Calculated properties

| Compound | Space group | System | Functional | Remark | Result |
|---|---|---|---|---|---|
| orthorhombic In2Ga2PSb3 | Amm2, No. 38 | ε_biax = +0.8% in the (001) plane | PET-OMat-S (machine-learned potential) | - | elastic strain energy 0.780 meV/atom; average in-plane normal stress (+ tensile, − compressive) 0.505 GPa |
| tetragonal Fe3Co2 | I4/mmm, No. 139 | under biaxial strain of +2.25% in the (001) plane, other dimensions fixed | MEAM (force field) | - | elastic strain energy 15.11 meV/atom; average in-plane normal stress (+ tensile, − compressive) 8.737 GPa |
| hexagonal LaCrGe3 | P6_3/mmc, No. 194 | ε_biax = +1.5% in the (11-20) plane | PET-OMat-S (machine-learned potential) | - | elastic strain energy 4.398 meV/atom; average in-plane normal stress (+ tensile, − compressive) 2.343 GPa |
| rhombohedral InGaSeTe | R3m, No. 160 | ε_biax = -3% in the (0001) plane | r2SCAN+D3(BJ) | - | elastic strain energy 15.77 meV/atom; average in-plane normal stress (+ tensile, − compressive) -2.860 GPa |
| monoclinic Sc2TaNbRu4Si4 | Pm, No. 6 | [001], [100] shear strain component = +1.12% | PET-MAD-S 1.6 (machine-learned potential) | - | elastic strain energy 0.498 meV/atom; shear stress τ 0.920 GPa |
| cubic zinc(II) sulfide | - | under biaxial strain of +2.4% in the (001) plane, other dimensions fixed | PET-OMAD-S (machine-learned potential) | - | elastic strain energy 10.85 meV/atom; average in-plane normal stress (+ tensile, − compressive) 3.581 GPa |
| tetragonal Sr3Ti2SnO9 | P4/mmm, No. 123 | uniaxial strain ∥ [001]: -1.6% | MACE-MPA-0 (machine-learned potential) | - | elastic strain energy 2.815 meV/atom; tension-positive uniaxial stress -4.511 GPa |
| In3Ga2P3As2 | Imm2 | +1.5% biaxial strain in the (010) plane, other dimensions held | SevenNet-0 (machine-learned potential) | - | elastic strain energy 4.385 meV/atom; average in-plane normal stress (+ tensile, − compressive) 1.794 GPa |
| wurtzite boron arsenide | - | ε_biax = -1.2% in the (0001) plane | MACE-MPA-0 (machine-learned potential) | - | elastic strain energy 4.267 meV/atom; average in-plane normal stress (+ tensile, − compressive) -4.138 GPa |
| orthorhombic Ti2SiGe | Pmma, No. 51 | ε_biax = +2% in the (010) plane | DFT (LDA) | doubtful | elastic strain energy 5.112 meV/atom |
| orthorhombic silicon dioxide | Pna2_1, No. 33 | [100], [010] shear strain component = +2.25% | non-SCC DFTB (tight binding) | - | elastic strain energy 0.576 meV/atom; shear stress τ 0.594 GPa |
| delafossite CuInO2 | R-3m | -0.5% biaxial strain in the (10-10) plane | PET-OMat-S (machine-learned potential) | - | elastic strain energy 0.553 meV/atom; average in-plane normal stress (+ tensile, − compressive) -1.246 GPa |
| HfWO4 | P21 | -1.5% biaxial strain in the (001) plane | DFT-PBE | - | elastic strain energy 3.817 meV/atom; average in-plane normal stress (+ tensile, − compressive) -2.384 GPa |
| rhombohedral In3Ga2P5 | R3m, No. 160 | ε_biax = -1.5% in the (0001) plane | SevenNet-0 (machine-learned potential) | - | elastic strain energy 3.746 meV/atom; average in-plane normal stress (+ tensile, − compressive) -1.673 GPa |
| monoclinic Ge6SSe2Te3 | C2, No. 5 | ε_biax = +1% in the (001) plane | DFT-PBE | - | elastic strain energy 0.708 meV/atom; average in-plane normal stress (+ tensile, − compressive) 0.557 GPa |
| monoclinic LuScSi2O7 | C2, No. 5 | uniaxial strain ∥ [100]: -2.25%, transverse dimensions constant | SevenNet-l3i5 (machine-learned potential) | - | elastic strain energy 5.768 meV/atom; tension-positive uniaxial stress -6.809 GPa |
| orthorhombic Fe2Ru3Ni3 | Pmmm, No. 47 | uniaxial strain ∥ [010]: +1.2% | PET-OMat-S (machine-learned potential) | - | elastic strain energy 0.858 meV/atom; tension-positive uniaxial stress 1.933 GPa |
| hexagonal Zr2TaNbN4 | P-6m2, No. 187 | ε_biax = +1.5% in the (11-20) plane | PET-OMat-S (machine-learned potential) | - | elastic strain energy 8.396 meV/atom; average in-plane normal stress (+ tensile, − compressive) 7.655 GPa |
| monoclinic V2TaNbO8 | C2/m, No. 12 | ε_biax = +3% in the (100) plane | PET-OMat-S (machine-learned potential) | - | elastic strain energy 17.26 meV/atom; average in-plane normal stress (+ tensile, − compressive) 8.118 GPa |
| monoclinic silver(I) telluride | - | ε_biax = +4.5% in the (001) plane | DFT-PBE | - | elastic strain energy 16.57 meV/atom; average in-plane normal stress (+ tensile, − compressive) 2.009 GPa |
| InGaSSe | - | freestanding sheet, biaxially strained in plane by -1% | PET-OMat-S (machine-learned potential) | - | elastic strain energy 1.554 meV/atom; mean normal membrane stress (tension positive) -0.792 N/m |
| PbSi7C8 | P3m1 | +0.75% uniaxial strain along [0001] | PET-MAD-S 1.6 (machine-learned potential) | - | elastic strain energy 0.779 meV/atom; tension-positive uniaxial stress 3.044 GPa |
| HfWTi2O8 | Pm | -0.5% biaxial strain in the (001) plane | vdW-DF-C09 | - | elastic strain energy 0.400 meV/atom; average in-plane normal stress (+ tensile, − compressive) -1.187 GPa |
| zinc aluminate spinel | Fd-3m, No. 227 | under biaxial strain of +2.4% in the (001) plane, other dimensions fixed | rigid-ion Morse (force field) | - | elastic strain energy 15.25 meV/atom; average in-plane normal stress (+ tensile, − compressive) 10.29 GPa |
| monoclinic InGaN2 | Cm, No. 8 | [100], [010] shear strain component = +3.6% | GFN1-xTB (tight binding) | - | elastic strain energy 2.014 meV/atom; shear stress τ 1.201 GPa |
| GaHg | P213 | +2% uniaxial strain along [001] | PET-OMAD-S (machine-learned potential) | doubtful | elastic strain energy -5.257 meV/atom; tension-positive uniaxial stress -1.254 GPa |
| K5CuSb2 | R-3m | -1.2% biaxial strain in the (0001) plane | PET-OMat-S (machine-learned potential) | - | elastic strain energy 1.451 meV/atom; average in-plane normal stress (+ tensile, − compressive) -0.544 GPa |
| tetragonal KLaSn2O6 | P4/mmm, No. 123 | uniaxial strain ∥ [001]: -1.5% | DFT-PBEsol | - | elastic strain energy 2.664 meV/atom; tension-positive uniaxial stress -4.109 GPa |
| orthorhombic Fe3Co3Pb2C2 | Pmmm, No. 47 | ε_biax = +1.5% in the (100) plane | SevenNet-0 (machine-learned potential) | - | elastic strain energy 3.461 meV/atom; average in-plane normal stress (+ tensile, − compressive) 3.010 GPa |
| orthorhombic In2GaAsSb2 | Imm2, No. 44 | uniaxial strain ∥ [010]: +2.25% | PET-OMAD-S+D3(BJ) (machine-learned potential) | - | elastic strain energy 2.805 meV/atom; tension-positive uniaxial stress 1.335 GPa |
| Mg2Zn3O5 | R3m | -0.8% biaxial strain in the (0001) plane | PET-OMat-S (machine-learned potential) | - | elastic strain energy 1.188 meV/atom; average in-plane normal stress (+ tensile, − compressive) -1.943 GPa |
| InGa3Sb4 | P3m1 | -3% biaxial strain in the (0001) plane | DFT-PBE | - | elastic strain energy 18.43 meV/atom; average in-plane normal stress (+ tensile, − compressive) -3.250 GPa |